{"formula": "single antimony adatom on 4H-SiC(0001) bearing one H on each top Si atom", "xc": "r2SCAN+rVV10", "remark": "this method missed its lab check on barriers; it may desorb before it hops; it has partly or wholly broken a bond of the surface", "E_a for hopping along the fast-diffusion direction [eV]": 1.684}
{"formula": "a single Ag adatom on Pt(111) under 3% of biaxial compression", "xc": "GGA-PBEsol", "remark": "not checked against measurements", "E_a for hopping along the fast-diffusion direction [eV]": 0.102}
{"formula": "a single Na adatom on bare RuAl(110)", "xc": "rev-vdW-DF2", "remark": "the same calculation in r2SCAN+rVV10 missed its lab check on barriers", "E_a for hopping along the fast-diffusion direction [eV]": 0.083, "adatom migration barrier for hopping in the second most favorable direction [eV]": 0.162}
{"formula": "Co adatom on Mo(211)", "xc": "GGA-PBEsol", "remark": "the same calculation in r2SCAN+rVV10 missed its lab check on barriers; functionals disagree on its spin", "E_a for hopping along the fast-diffusion direction [eV]": 0.562, "adatom migration barrier for hopping in the second most favorable direction [eV]": 1.658, "adatom–surface atom exchange barrier, E_ex [eV]": 1.397}
{"formula": "a single Mg adatom on Al(110)", "xc": "GGA-PBEsol", "remark": "the same calculation in r2SCAN+rVV10 missed its lab check on barriers", "E_a for hopping along the fast-diffusion direction [eV]": 0.298, "adatom migration barrier for hopping in the second most favorable direction [eV]": 0.717, "adatom–surface atom exchange barrier, E_ex [eV]": 0.276}
{"formula": "a single Ag adatom on Nb(110)", "xc": "GGA-PBEsol", "remark": "the same calculation in r2SCAN+rVV10 missed its lab check on barriers", "E_a for hopping along the fast-diffusion direction [eV]": 0.250}
{"formula": "Mg adatom on Cu(110)", "xc": "GGA-PBEsol", "remark": "the same calculation in r2SCAN+rVV10 missed its lab check on barriers", "E_a for hopping along the fast-diffusion direction [eV]": 0.136, "adatom migration barrier for hopping in the second most favorable direction [eV]": 0.871, "adatom–surface atom exchange barrier, E_ex [eV]": 0.331}
{"formula": "isolated Re adatom on single-layer WS₂", "xc": "HSE06//r2SCAN+rVV10", "remark": "the same calculation in r2SCAN+rVV10 missed its lab check on barriers; the adatom is metastable, as it's lower once it enters or rearranges the surface; assumes that the spin changes freely along the path", "E_a for hopping along the fast-diffusion direction [eV]": 0.409}
{"formula": "isolated Ti adatom on single-layer MoSe₂", "xc": "GGA-PBEsol", "remark": "the same calculation in r2SCAN+rVV10 missed its lab check on barriers; a closer site of lower spin may have been missed", "E_a for hopping along the fast-diffusion direction [eV]": 0.614}
{"formula": "a single Al adatom on bare β-Si3N4(0001)", "xc": "HSE06//r2SCAN+rVV10", "remark": "the same calculation in r2SCAN+rVV10 missed its lab check on barriers; it lies within the top layers, so is no ordinary adatom; the surface is metastable, as it has a lower form", "E_a for hopping along the fast-diffusion direction [eV]": 1.737}
{"formula": "isolated In adatom on clean m-ZrO₂(-111)", "xc": "GGA-PBEsol", "remark": "the same calculation in r2SCAN+rVV10 missed its lab check on barriers", "E_a for hopping along the fast-diffusion direction [eV]": 0.380, "adatom migration barrier for hopping in the second most favorable direction [eV]": 0.477}
{"formula": "P/β-Mo₂N(001) (single adatom, clean surface)", "xc": "RPBE", "remark": "the same calculation in r2SCAN+rVV10 missed its lab check on barriers", "E_a for hopping along the fast-diffusion direction [eV]": 2.085}
{"formula": "single adatom of Co on Ta(110) with one quarter of its top-layer sites taken by Mg", "xc": "GGA-PBEsol", "remark": "not checked against measurements; functionals disagree on its spin; the added element's arrangement is assumed", "E_a for hopping along the fast-diffusion direction [eV]": 1.637, "adatom–surface atom exchange barrier, E_ex [eV]": 0.981}
{"formula": "isolated F adatom on the bare NiAl(110) surface", "xc": "rev-vdW-DF2", "remark": "the same calculation in r2SCAN+rVV10 missed its lab check on barriers", "E_a for hopping along the fast-diffusion direction [eV]": 0.092, "adatom migration barrier for hopping in the second most favorable direction [eV]": 1.001}
{"formula": "one Pt adatom on the Ru(0001) surface biaxially compressed by 3%", "xc": "GGA-PBEsol", "remark": "not checked against measurements", "E_a for hopping along the fast-diffusion direction [eV]": 0.210}
{"formula": "one Au adatom on the Rh(111) surface biaxially compressed by 1.5%", "xc": "r2SCAN+rVV10", "remark": "not checked against measurements; the slab's magnetism may be an artefact", "E_a for hopping along the fast-diffusion direction [eV]": 0.125}
{"formula": "isolated Nb adatom on O-terminated TiN(111) (a full O monolayer in place of the next N layer)", "xc": "RPBE", "remark": "the same calculation in r2SCAN+rVV10 missed its lab check on barriers; an idealized termination", "E_a for hopping along the fast-diffusion direction [eV]": 1.532}
{"formula": "single adsorbed platinum atom on (0001)-oriented cobalt strained 1.5% in biaxial tension", "xc": "r2SCAN+rVV10", "remark": "not checked against measurements", "E_a for hopping along the fast-diffusion direction [eV]": 0.095}
{"formula": "isolated Pt atom adsorbed on graphene at +3% biaxial strain", "xc": "GGA-PBEsol", "remark": "the same calculation in r2SCAN+rVV10 missed its lab check on barriers", "E_a for hopping along the fast-diffusion direction [eV]": 0.157}
{"formula": "a single Ir adatom on bare InP(110)", "xc": "GGA-PBEsol", "remark": "the same calculation in r2SCAN+rVV10 missed its lab check on barriers; the adatom is metastable, as it's lower once it enters or rearranges the surface; it may sink or react before it hops; it lies within the top layers, so is no ordinary adatom; probably depends on the cell's size", "E_a for hopping along the fast-diffusion direction [eV]": 0.605}
{"formula": "one Na atom adsorbed on clean p(2×2)-reconstructed Ge(100) with asymmetric dimers", "xc": "rev-vdW-DF2", "remark": "the same calculation in r2SCAN+rVV10 missed its lab check on barriers; it lies within the top layers, so is no ordinary adatom", "E_a for hopping along the fast-diffusion direction [eV]": 0.042, "adatom migration barrier for hopping in the second most favorable direction [eV]": 0.234}
{"formula": "Sn adatom on Mg(0001)", "xc": "r2SCAN+rVV10", "remark": "this method missed its lab check on barriers", "E_a for hopping along the fast-diffusion direction [eV]": 0.044}
{"formula": "individual chlorine adatom on the surface of monolayer 1T-SnS₂", "xc": "HSE06//r2SCAN+rVV10", "remark": "the same calculation in r2SCAN+rVV10 missed its lab check on barriers", "E_a for hopping along the fast-diffusion direction [eV]": 0.446}
{"formula": "single Sn adatom on bare CoSi2(111), ending in a Si-Co-Si trilayer", "xc": "rev-vdW-DF2", "remark": "the same calculation in r2SCAN+rVV10 missed its lab check on barriers", "E_a for hopping along the fast-diffusion direction [eV]": 0.594}